DFT results

HSE06+D3 run on BaPbI2F2 (P4/nmm) finished: mean atomic volume = 26.1 Å³/atom
r²SCAN+rVV10 run on WO2Cl2 (Fmm2), treated as non-magnetic finished: density ρ = 4.62 g/cc, cohesive energy = 5.16 eV atom⁻¹ [experiment: WO2Cl2 (orthorhombic): density = 4.67 g/cm³ (298 K)]